First-principles data

When Na2TiMoO6 [R3] is calculated with GGA-PBEsol (remark: doubtful), the hole effective mass (harmonic mean over directions) is 2.847 m_e.
When La₄HfTi₃O₁₄ [R3̄m] is calculated with GGA-PBE, the hole effective mass (harmonic mean over directions) is 0.681 m_e.